Within SevenNet-0 (machine-learned potential), Hf3ZrN3 (R3m) is found to have an elastic constant C44 of 49.51 GPa, a Poisson's ratio (Hill average) of 0.363, a longitudinal speed of sound in a polycrystal of 4.745 km/s, a transverse speed of sound in a polycrystal of 2.203 km/s and an elastic Debye temperature of 310.3 K.

Pd2GeSi (Fm-3m, #225) was studied in PBEsol, where its elastic constant C44 equals 30.51 GPa, its Poisson's ratio (Hill average) equals 0.425, its longitudinal speed of sound in a polycrystal equals 4.630 km/s, its transverse speed of sound in a polycrystal equals 1.672 km/s and its elastic Debye temperature equals 231.8 K.

Al3Cu2Ir (P-3m1, #164) was studied in PET-MAD-S 1.6 (machine-learned potential), where its elastic constant C44 equals 52.13 GPa, its Poisson's ratio (Hill average) equals 0.310, its longitudinal speed of sound in a polycrystal equals 5.228 km/s, its transverse speed of sound in a polycrystal equals 2.743 km/s and its elastic Debye temperature equals 387.6 K.

Within PET-OMat-S (machine-learned potential), MoTiC (P31m, #157) is found to have an elastic constant C44 of 112.9 GPa, a Poisson's ratio (Hill average) of 0.302, a longitudinal speed of sound in a polycrystal of 7.417 km/s, a transverse speed of sound in a polycrystal of 3.949 km/s and an elastic Debye temperature of 564.0 K.

EuLiSF (P4/nmm) was studied in PBEsol, where its elastic constant C44 equals 43.01 GPa, its largest spin moment on one atom equals 6.740 μB, its Poisson's ratio (Hill average) equals 0.232, its longitudinal speed of sound in a polycrystal equals 4.465 km/s, its transverse speed of sound in a polycrystal equals 2.637 km/s and its elastic Debye temperature equals 342.5 K.

VAgGa2 (P4/mmm) was studied in PET-OMAD-S (machine-learned potential), where its elastic constant C44 equals 6.49 GPa, its Poisson's ratio (Hill average) equals 0.421, its longitudinal speed of sound in a polycrystal equals 4.095 km/s, its transverse speed of sound in a polycrystal equals 1.511 km/s and its elastic Debye temperature equals 208.1 K.

ZrAlGa2 (P4/mmm) was studied in SevenNet-l3i5 (machine-learned potential), where its elastic constant C44 equals 13.47 GPa, its Poisson's ratio (Hill average) equals 0.428, its longitudinal speed of sound in a polycrystal equals 4.326 km/s, its transverse speed of sound in a polycrystal equals 1.531 km/s and its elastic Debye temperature equals 200.3 K.

Within PET-OMAD-S (machine-learned potential), AuGeAs (P3m1, #156) is found to have an elastic constant C44 of 56.54 GPa, a Poisson's ratio (Hill average) of 0.371, a longitudinal speed of sound in a polycrystal of 3.619 km/s, a transverse speed of sound in a polycrystal of 1.641 km/s and an elastic Debye temperature of 207.2 K.